First-principles data

compound  symmetry  system  functional  result  experiment
periclase (MgO)  -  temperature: 300  r2SCAN  r2SCAN BTE lattice thermal conductivity along c at 300 K 58.16 W/m·K; increase in κ_L from natural abundance to isotopically pure at 300 K in r2SCAN 14.0 %  thermal conductivity = 40 W/(m K) (ceramic, 298 K, approximate typical value, dense, fine-grained)
Cs3SrBiZrTe3  P21/c  temperature: 300  r2SCAN  r2SCAN BTE lattice thermal conductivity along c at 300 K 0.18 W/m·K  -
CdIr2O4  Fd-3m  temperature: 300  r2SCAN  r2SCAN BTE lattice thermal conductivity along c at 300 K 26.22 W/m·K; increase in κ_L from natural abundance to isotopically pure at 300 K in r2SCAN 2.3 %  -
MgZn3S4  P-43m  temperature: 300  r2SCAN  r2SCAN BTE lattice thermal conductivity along c at 300 K 19.12 W/m·K; increase in κ_L from natural abundance to isotopically pure at 300 K in r2SCAN 3.7 %  -
Ru2HfSi  Fm-3m  temperature: 300  r2SCAN+rVV10  r2SCAN BTE lattice thermal conductivity along c at 300 K 16.99 W/m·K  -
Cu2BeTiSe4  P-42m  temperature: 300  r2SCAN  r2SCAN BTE lattice thermal conductivity along c at 300 K 7.13 W/m·K  -
MgZnS2  P-4m2  temperature: 300  r2SCAN  r2SCAN BTE lattice thermal conductivity along c at 300 K 15.01 W/m·K  -
MgAlSiAs3  C2221  temperature: 300  r2SCAN  r2SCAN BTE lattice thermal conductivity along c at 300 K 30.53 W/m·K  -
BeTa2SiO8  I-4m2  temperature: 300  r2SCAN  r2SCAN BTE lattice thermal conductivity along c at 300 K 12.74 W/m·K  -
chalcopyrite CuBSe2  I-42d  temperature: 300  r2SCAN+rVV10  r2SCAN BTE lattice thermal conductivity along c at 300 K 8.46 W/m·K  -
Li2HgGeTe4  I-42m  temperature: 300  r2SCAN  r2SCAN BTE lattice thermal conductivity along c at 300 K 1.08 W/m·K  -
CdZnI4  P-43n  temperature: 300  r2SCAN  r2SCAN BTE lattice thermal conductivity along c at 300 K 0.20 W/m·K  -
W2TeSe3  P3m1  temperature: 300  r2SCAN+rVV10  r2SCAN BTE lattice thermal conductivity along c at 300 K 1.75 W/m·K  -
Ta2Fe4GaAl  P4/mmm  temperature: 300  r2SCAN  r2SCAN BTE lattice thermal conductivity along c at 300 K 24.20 W/m·K  -
YIn2Ga3O9  P63cm  temperature: 300  r2SCAN  r2SCAN BTE lattice thermal conductivity along c at 300 K 14.72 W/m·K  -
Cs4BeBiSb  R3m  temperature: 300  r2SCAN+rVV10  r2SCAN BTE lattice thermal conductivity along c at 300 K 0.47 W/m·K  -
KTlIn2Te4  I422  temperature: 300  r2SCAN+rVV10  r2SCAN BTE lattice thermal conductivity along c at 300 K 1.15 W/m·K  -
Rb2GaAlSn4  P21  temperature: 300  r2SCAN  r2SCAN BTE lattice thermal conductivity along c at 300 K 0.98 W/m·K  -
palmierite-type Ba3(PO4)2  -  temperature: 300  r2SCAN  r2SCAN BTE lattice thermal conductivity along c at 300 K 2.15 W/m·K  -
W2Se3S  P63/mmc  temperature: 300  r2SCAN+rVV10  r2SCAN BTE lattice thermal conductivity along c at 300 K 2.64 W/m·K  -
CdAlBiTe  R3m  temperature: 300  r2SCAN+rVV10  r2SCAN BTE lattice thermal conductivity along c at 300 K 5.75 W/m·K  -
zircon-type TaBO4  -  temperature: 300, grain: 1000  r2SCAN  r2SCAN BTE lattice thermal conductivity along c at 300 K 52.05 W/m·K  -
Ca3Hg3Sb4  I-43d  temperature: 300  r2SCAN  r2SCAN BTE lattice thermal conductivity along c at 300 K 0.26 W/m·K  -
AlGeSe  R-3m  temperature: 300  r2SCAN+D4  r2SCAN BTE lattice thermal conductivity along c at 300 K 1.85 W/m·K  -
AuSi3C4As  P3m1  temperature: 300  r2SCAN  r2SCAN BTE lattice thermal conductivity along c at 300 K 43.85 W/m·K  -
Tl2CuCdScTe4  Cm  -  r2SCAN  r2SCAN BTE lattice thermal conductivity along c at 300 K 0.22 W/m·K  -
Th3P4-type Th3As4  -  temperature: 300  r2SCAN  r2SCAN BTE lattice thermal conductivity along c at 300 K 3.30 W/m·K  thermal conductivity = 5.44 W/(m K)
BiO2  C2/c  temperature: 300, grain: 50  r2SCAN+rVV10  r2SCAN BTE lattice thermal conductivity along c at 300 K 5.55 W/m·K; lattice thermal conductivity relative to bulk for a grain size of 50 nm at 300 K (dispersion-corrected r2SCAN) 62 %  -
delafossite CuAlO2  R-3m  temperature: 300  r2SCAN  r2SCAN BTE lattice thermal conductivity along c at 300 K 72.04 W/m·K  thermal conductivity = 3.5 W/(m K) (delafossite, 298 K)
MgSi2C2  R-3m  temperature: 300  r2SCAN  r2SCAN BTE lattice thermal conductivity along c at 300 K 34.28 W/m·K  -
Ca2Si  Fm-3m  temperature: 300  r2SCAN  r2SCAN BTE lattice thermal conductivity along c at 300 K 8.94 W/m·K  -
Be2Al2CSe2S  Pmm2  temperature: 300  r2SCAN  r2SCAN BTE lattice thermal conductivity along c at 300 K 28.91 W/m·K; increase in κ_L from natural abundance to isotopically pure at 300 K in r2SCAN 22.4 %  -